## model SiOCH: methylated a-SiO$_{2}$, 2.8 Si-CH$_{3}$ nm⁻², 1.4 OH nm⁻², reaction O-H* + Ru(EtCp)(dmpd) → O-Ru(EtCp)* + Hdmpd (Ru(EtCp)(dmpd) = (2,4-dimethylpentadienyl)(ethylcyclopentadienyl)ruthenium) at a full inhibitor layer of butylphosphonic acid (bound by BuPO3H2 + OH* → PC4H10O3* + H2O; 0.7 per nm²), 1.45 nm² cell
HSE06-D3(BJ)//r²SCAN+rVV10 results
remark: not checked against measurements; one patch of a glass that a learned potential made; the slab may have a lower form
final-state energy with products adsorbed, relative to reactants at infinite separation: 0.48 eV
reaction energy between isolated reactants and isolated products: 1.59 eV

## Mo(110) (clean surface), reaction Ru(EtCp)(NC4H4) → Ru(EtCp)* + NC4H4* (Ru(EtCp)(NC4H4) = (ethylcyclopentadienyl)(pyrrolyl)ruthenium), 1.12 nm² cell
RPBE//r²SCAN+rVV10 results
remark: not checked against measurements
reaction energy from the separated reactants to the adsorbed products, with the surface annealed: -2.04 eV

## the reaction HCHO* → CH2* + O* on Ru(10-15)
RPBE//rev-vdW-DF2 results
remark: not checked against measurements
reaction energy with each species adsorbed separately: -0.78 eV

## a-HfO$_{2}$ with an OH site density of 6.7 sites/nm², reaction [C4H10O3P]* + Ru(tmm)(CO)3 → [C4H10O3P]Ru(tmm)(CO)2* + CO (Ru(tmm)(CO)3 = tricarbonyl(trimethylenemethane)ruthenium) at a full inhibitor layer of butylphosphonic acid (bound by BuPO3H2 + OH* → PC4H10O3* + H2O; 3.3 per nm²), less one molecule per cell,, 1.19 nm² cell
optB88-vdW//r²SCAN+rVV10 results
remark: not checked against measurements; one patch of a glass that a learned potential made; the separated products may be too high
reaction energy between isolated reactants and isolated products: 0.60 eV

## surface reaction cyclo[CH(SiCl$_{2}$)CHCHCHCH](ads) → Cp(ads) + SiCl$_{2}$(ads) on Si-terminated MnP-type RhSi(011) (b < a < c setting)
rev-vdW-DF2 results
remark: not checked against measurements
reaction energy with each species adsorbed separately: 0.65 eV

## elementary step AlHF* → AlF* + H* at the Al/Ir-terminated (110) surface of IrAl
r²SCAN+rVV10//rev-vdW-DF2 results
remark: this method puts whole depositions too far uphill; a bond is so stretched that an adsorbate may be little more than its pieces
reaction energy with each species adsorbed separately: -0.10 eV

## dissociation of adsorbed OH into H* and O* on Rh(111) at an O precoverage of 9.9 nm⁻², 1.01 nm² cell
optB88-vdW//rev-vdW-DF2 results
remark: not checked against measurements; the layer rearranges into a higher form than its reference, and a lower one may exist; the search may have missed a lower arrangement of the layer; the products may have a lower form, or attract
reaction energy with each species adsorbed separately: 0.80 eV

## loss of one Br atom from adsorbed SiBrI$_{3}$ to the surface, forming SiI$_{3}$* and Br*, on Si-terminated MoSi$_{2}$(112) in the tetragonal phase
r²SCAN+rVV10//rev-vdW-DF2 results
remark: not checked against measurements
reaction energy with each species adsorbed separately: -1.74 eV

## amorphous Si3N4 with 4.3 NH2 and 4.3 NH per nm², reaction Ru(PhEt)(Et-chd) → Ru(PhEt)* + Et-chd (Ru(PhEt)(Et-chd) = (1-ethyl-1,4-cyclohexadiene)(ethylbenzene)ruthenium) at a full inhibitor layer of acetic acid (bound by AcOH + NH2* → C2H3O2* + NH3; 4.3 per nm²), 1.16 nm² cell
ωB97M-V//r²SCAN+rVV10 results
remark: not checked against measurements; a spectator ligand has slipped on or left its metal; its edge-sharing tetrahedra may be unusually reactive; one patch of a glass that a learned potential made; the separated products may be too high; the slab has a lower form
reaction energy between isolated reactants and isolated products: 1.95 eV

## surface reaction H$_{2}$O_ads + I_ads → HI_ads + OH_ads on Ru/Si-terminated CsCl-structure RuSi(110)
rev-vdW-DF2 results
remark: not checked against measurements
reaction energy with each species adsorbed separately: 1.07 eV

## surface reaction Ni(acac)2(ads) → Ni(CH$_{3}$C(O)CHC(CH$_{2}$)O)(acac)(ads) + H(ads) on Ni(111), acac: acetylacetonate
optB88-vdW//rev-vdW-DF2 results
remark: this method puts whole depositions too far uphill
reaction energy with each species adsorbed separately: -0.28 eV

## W(110) (clean surface), reaction Mo(PhEt)2 → C16H19Mo* + H* (by C-H scission; Mo(PhEt)2 = bis(ethylbenzene)molybdenum) at a full inhibitor layer of butylphosphonic acid (bound by BuPO3H2 → PC4H10O3* + ½ H2; 5.4 per nm²), less one molecule per cell,, 1.48 nm² cell
r²SCAN+rVV10 results
remark: not checked against measurements; the reference layer relaxed to a lower form
final-state energy with products adsorbed, relative to reactants at infinite separation: 1.22 eV

## decomposition of the OH adsorbate to H and O adatoms on mixed Ni/Si-terminated NiSi(111)
optB88-vdW//rev-vdW-DF2 results
remark: not checked against measurements
reaction energy with each species adsorbed separately: -0.56 eV

## surface reaction Ir(CF$_{3}$C(O)CC(CF$_{3}$)O)_ads → Ir_ads + CF$_{3}$C(O)CC(CF$_{3}$)O_ads on Ir(111)
optB88-vdW//rev-vdW-DF2 results
remark: this method puts whole depositions too far uphill
reaction energy with each species adsorbed separately: 0.31 eV

## loss of one H atom from adsorbed SiHI$_{3}$ to the surface, forming SiI$_{3}$* and H*, on Si-terminated WSi$_{2}$(112) in the tetragonal phase
r²SCAN+rVV10//rev-vdW-DF2 results
remark: not checked against measurements; a pose with a barely broken bond is lower
reaction energy with each species adsorbed separately: -1.61 eV

## dissociation of adsorbed CH$_{3}$N(CH$_{3}$)CHO into adsorbed CH$_{3}$N(CH)CH$_{3}$ and O on Cu(111)
r²SCAN+rVV10//rev-vdW-DF2 results
remark: not checked against measurements
reaction energy with each species adsorbed separately: 1.13 eV

## the reaction TiF2* + H* → TiF* + HF* on Al-terminated Al3Ti(110)
RPBE//rev-vdW-DF2 results
remark: this method puts whole depositions too far uphill
reaction energy with each species adsorbed separately: 1.53 eV

## phosphosilicate glass with one P to eight Si (modelled as Si32P4O74), reaction Si-O + HF → Si-F + H-O of one molecule with one Si-O bond, lowest found in a search over such bonds
r²SCAN on r²SCAN+rVV10 geometries results
remark: the same calculation in r2SCAN+rVV10 missed its lab check on reaction energies; the glass is a bond-switching model
reaction energy relative to the gas-phase molecule and the pristine glass (negative = exothermic): -0.83 eV

## SiCl$_{2}$I$_{2}$(a) → SiClI$_{2}$(a) + Cl(a) on the Si-terminated (111) face of TiSi$_{2}$, Strukturbericht C54
RPBE//rev-vdW-DF2 results
remark: not checked against measurements
reaction energy with each species adsorbed separately: -0.66 eV

## a-Al$_{2}$O$_{3}$ with an OH site density of 7.2 sites/nm², reaction O-H* + Mo(NMe2)4 → O-Mo(NMe2)3* + HNMe2 (Mo(NMe2)4 = tetrakis(dimethylamido)molybdenum), 1.11 nm² cell
HSE06-D3(BJ)//r²SCAN+rVV10 results
remark: not checked against measurements; a structure isn't fully relaxed; one patch of a glass that a learned potential made; the slab has a lower form
final-state energy with products adsorbed, relative to reactants at infinite separation: -1.31 eV
byproduct desorption energy, E$_{des}$: 0.50 eV

## the reaction Co(C2H4)Cl* → CoCl* + C2H4* on Al/Co-terminated CoAl(110)
RPBE//rev-vdW-DF2 results
remark: this method puts whole depositions too far uphill; the program warned about an electronic state
reaction energy with each species adsorbed separately: -0.90 eV

## Si(111):F with one F per top Si, etch step (*Si)3Si• + HF(g) → (*Si)3SiF + H(g) (the dangling bond taking F from HF), 1.15 nm² cell
HSE06-D3(BJ)//r²SCAN+rVV10 results
remark: not checked against measurements
ΔE (separated reactants → separated products): 0.35 eV

## PtSi(011) surface step from SiH$_{4}$* + F* to SiH$_{3}$* + HF* (terminating layer Si, crystal axes b < a < c)
RPBE//rev-vdW-DF2 results
remark: not checked against measurements
reaction energy with each species adsorbed separately: 0.85 eV

## bare (100) face of TiN, reaction [CH3O]* + Ru(EtCp)2 → EtCp* + [CH3O]Ru(EtCp) (Ru(EtCp)2 = bis(ethylcyclopentadienyl)ruthenium) at a full inhibitor layer of trimethoxy(propyl)silane (bound by Si(nPr)(OMe)3 → SiC5H13O2* + CH3O*; 1.7 per nm²), less one molecule per cell,, 1.78 nm² cell
optB88-vdW//r²SCAN+rVV10 results
remark: not checked against measurements
reaction energy between isolated reactants and isolated products: 2.18 eV